## non-crystalline GeSe, reaction Ge-Se + H2O → Ge-OH + H-Se of one molecule with one Ge-Se bond, at one 2.37 Å bond picked as typical, with the attacked Ge bonded to 2 Se and 2 Ge, and the leaving Se to 2 Ge at an angle of 107° to the bond, at the transition state
r2SCAN+rVV10 results
remark: a learned potential made the glass; the highest of 2 saddles
Bader charge on Ge at the site of attack: 0.75 e
Bader charge of the leaving selenium: -0.76 e
Bader charge of the oxygen from the molecule: -1.28 e
Bader charge on the transferred H atom: 0.57 e

## non-crystalline GeO2, reaction Ge-O + NH3 → Ge-NH2 + H-O of one molecule with one Ge-O bond, at one 1.76 Å bond picked as typical, with the attacked Ge bonded to O at 1.76, O at 1.76, O at 1.76 and O at 1.77 Å, and the leaving O to 2 Ge at an angle of 126° to the bond, in the product
r2SCAN+rVV10 results
remark: a learned potential made the glass; other bonds change too
Bader charge on Ge at the site of attack: 2.40 e
Bader charge of the leaving oxygen: -1.27 e
Bader charge of the nitrogen from the molecule: -1.38 e
Bader charge on the transferred H atom: 0.64 e

## amorphous GeS2, reaction Ge-S + HCl → Ge-Cl + H-S of one molecule with one Ge-S bond, at one 2.22 Å bond picked as typical, with the attacked Ge bonded to 4 S, and the leaving S to 2 Ge at an angle of 106° to the bond, before the molecule comes
r2SCAN+rVV10 results
remark: a learned potential made the glass
Bader charge on Ge at the site of attack: 1.41 e
Bader charge of the leaving sulfur: -0.70 e

## non-crystalline GeSe2, reaction Ge-Se + H2 → Ge-H + H-Se of one molecule with one Ge-Se bond, activated complex for one scissile bond (2.56 Å, chosen for a low TS), attacked Ge center bound to 2 Se, leaving-group Se to 2 Ge at 111° to the scissile bond
r2SCAN+rVV10 results
remark: a learned potential made the glass; other bonds change too; the highest of 2 saddles; a higher saddle may lie on the way
Bader charge on Ge at the site of attack: 0.75 e
Bader charge of the leaving selenium: -0.57 e
q_Bader(attacking H of the molecule): -0.06 e
Bader charge on the transferred H atom: 0.02 e